r²SCAN predicts that Si0.64N0.36:H glass (50 at.% H, mass density 1.859 g cm⁻³) (remark: a learned potential made the glass) has a static relative permittivity εr of 5.99.

r²SCAN+rVV10 gives silicon boron sodium oxide glass (Si0.51B0.27Na0.22O1.535) (remark: a learned potential made the glass) a density of 2.239 g/cm^3, a tensile modulus of 51.9 GPa, an average cation coordination number of 4.03, a mean bond length of 1.800 angstrom and an energy of formation of -2.75 eV per atom.

r²SCAN+rVV10 predicts that Zr35O55.3N9.8 glass (remark: a learned potential made the glass) has a density of 5.556 g/cm^3, a tensile modulus of 143 GPa, an average cation coordination number of 6.38, a mean bond length of 2.143 angstrom and an energy of formation of -3.33 eV per atom.

r²SCAN gives Fe-Ta-Si glass (19 at.% Ta and 15 at.% Si, balance Fe) (remark: a learned potential made the glass) a density of 9.660 g/cm^3, a mean coordination number of 12.5, a mean bond length of 2.649 angstrom and an energy of formation of -0.0322 eV per atom.

r²SCAN+rVV10 gives aluminum silicon germanium oxide glass (Al0.44Si0.39Ge0.17O1.78) (remark: a learned potential made the glass) a density of 2.928 g/cm^3, a tensile modulus of 85.4 GPa, an average cation coordination number of 4.20, a mean bond length of 1.727 angstrom and an energy of formation of -2.79 eV per atom.

r²SCAN with HSE06's shift predicts that amorphous Si22Ge15Te50Se13 (remark: a learned potential made the glass; this method failed a lab check: Tauc gap, between like materials) has a calculated Tauc bandgap Eg of 0.982 eV.

r²SCAN with HSE06's shift gives amorphous Ga87In7Sn6 oxide (remark: a learned potential made the glass) a refractive index at 633 nm of 1.924.

r²SCAN+D3 gives Te-Ge-As-Se glass (30 at.% Ge, 27 at.% As and 7.7 at.% Se, balance Te) (remark: a learned potential made the glass) a ΔEf of 0.0536 eV per atom.

r²SCAN with HSE06's shift predicts that silicon zinc tin tungsten oxide glass (Si0.3Zn0.3Sn0.2W0.2O1.9) (remark: a learned potential made the glass) has a calculated Tauc bandgap Eg of 4.15 eV and a refractive index at 633 nm of 1.815.

r²SCAN predicts that amorphous Ti50Pb40Ba10 oxide (remark: a learned potential made the glass) has a static relative permittivity εr of 24.3.

r²SCAN gives Ni3B2 glass (remark: a learned potential made the glass) a density of 7.593 g/cm^3, a mean coordination number of 11.3, a mean bond length of 2.280 angstrom and an energy of formation of -0.165 eV per atom.

r²SCAN gives Fe-B-P glass (13 at.% B and 5 at.% P, balance Fe) (remark: a learned potential made the glass) a density of 7.314 g/cm^3, a mean coordination number of 12.3, a mean bond length of 2.509 angstrom and an energy of formation of 0.00769 eV per atom.

a learned potential predicts that Se-Te-Ge-Si glass (30.4 at.% Te, 18 at.% Ge and 6 at.% Si, balance Se) has a density of 4.376 g/cm^3, an atomic density of 29.42 atoms/nm³ and a mean coordination number of 2.512.

r²SCAN+rVV10 gives S-Te-Ge-As glass (30 at.% Te, 25 at.% Ge and 5 at.% As, balance S) (remark: a learned potential made the glass) a density of 4.014 g/cm^3, a tensile modulus of 20.2 GPa, a mean coordination number of 2.56, a mean bond length of 2.404 angstrom and an energy of formation of -0.134 eV per atom.

r²SCAN with HSE06's shift gives silicon sodium boron oxide glass (Si0.54Na0.3B0.16O1.47) (remark: a learned potential made the glass) a calculated Tauc bandgap Eg of 6.11 eV and a refractive index at 633 nm of 1.479.

r²SCAN gives Si14.1Mg11.7Ta9.7Al4.8O35.8N23.8 glass (remark: a learned potential made the glass) a ΔEf of -2.145 eV per atom.

a learned potential predicts that S-As-Ge-Si glass (24 at.% As, 11.5 at.% Ge and 10 at.% Si, balance S) has a density of 2.708 g/cm^3, an atomic density of 34.99 atoms/nm³ and a mean coordination number of 2.675.

r²SCAN with HSE06's shift predicts that hafnium aluminum zirconium oxide glass (Hf0.66Al0.19Zr0.15O1.905) (remark: a learned potential made the glass) has a calculated Tauc bandgap Eg of 5.45 eV and a refractive index at 633 nm of 2.032.

r²SCAN with HSE06's shift gives amorphous Sb40S48Te12 (remark: a learned potential made the glass) a refractive index at 1550 nm of 3.134.

r²SCAN gives amorphous Ni44Fe24Co16P16 (remark: a learned potential made the glass) a density of 7.944 g/cm^3, a mean coordination number of 11.9, a mean bond length of 2.500 angstrom and an energy of formation of -0.139 eV per atom.

r²SCAN+D3 gives Se-Ge-S glass (29 at.% Ge and 25.6 at.% S, balance Se) (remark: a learned potential made the glass) a ΔEf of -0.188 eV per atom.

r²SCAN+rVV10 predicts that Si28.2Y8.3B5O23.4N35.2 glass (remark: a learned potential made the glass) has a density of 3.295 g/cm^3, a tensile modulus of 141 GPa, an average cation coordination number of 4.26, a mean bond length of 1.869 angstrom and an energy of formation of -1.91 eV per atom.

r²SCAN gives silicon sodium boron oxide glass (Si0.65Na0.3B0.05O1.525) (remark: a learned potential made the glass) a static relative permittivity εr of 5.58.

r²SCAN+rVV10 predicts that zinc germanium tungsten aluminum oxide glass (Zn0.52Ge0.3W0.12Al0.06O1.57) (remark: a learned potential made the glass) has a density of 5.329 g/cm^3, a tensile modulus of 79.4 GPa, an average cation coordination number of 4.51, a mean bond length of 1.906 angstrom and an energy of formation of -1.87 eV per atom.

r²SCAN gives Fe-B-Ti-Cr glass (16 at.% B, 8 at.% Ti and 6 at.% Cr, balance Fe) (remark: a learned potential made the glass) a density of 7.038 g/cm^3, a mean coordination number of 12.2, a mean bond length of 2.525 angstrom and an energy of formation of 0.0406 eV per atom.

r²SCAN with HSE06's shift predicts that amorphous Si65Mg35 oxynitride with 50% N (remark: a learned potential made the glass) has a calculated Tauc bandgap Eg of 5.21 eV and a refractive index at 633 nm of 1.799.

r²SCAN+rVV10 predicts that tantalum bismuth silicon oxide glass (Ta0.58Bi0.34Si0.08O2.12) (remark: a learned potential made the glass) has a density of 7.655 g/cm^3, a tensile modulus of 73.4 GPa, an average cation coordination number of 5.52, a mean bond length of 2.067 angstrom and an energy of formation of -2.59 eV per atom.

r²SCAN gives amorphous Fe82B6Co6Zr6 (remark: a learned potential made the glass) a density of 7.523 g/cm^3, a mean coordination number of 12.4, a mean bond length of 2.593 angstrom and an energy of formation of 0.0798 eV per atom.

r²SCAN+rVV10 gives SiC0.538 glass (mass density 2.611 g cm⁻³) (remark: a learned potential made the glass) a tensile modulus of 198 GPa, a mean bond length of 2.056 angstrom, an energy of formation of 0.231 eV per atom and a pressure P of -4.9 GPa.

r²SCAN gives amorphous Hf82Lu18 oxynitride with 50% N (remark: a learned potential made the glass) a static relative permittivity εr of 25.0.

r²SCAN with HSE06's shift gives Te-Si-Se glass (18 at.% Si and 13 at.% Se, balance Te) (remark: a learned potential made the glass; this method failed a lab check: Tauc gap, between like materials) a calculated Tauc bandgap Eg of 0.814 eV.

r²SCAN+rVV10 gives amorphous Ge50P11Sb8S31 (remark: a learned potential made the glass) a density of 4.202 g/cm^3, a tensile modulus of 47.8 GPa, a mean coordination number of 3.23, a mean bond length of 2.428 angstrom and an energy of formation of -0.0302 eV per atom.